Calculated properties

Calculations on Mg4IrPdIn2 (P-6m2) with PBEsol (remark: without LO-TO splitting) yield a highest zone-center phonon frequency of 299 cm-1.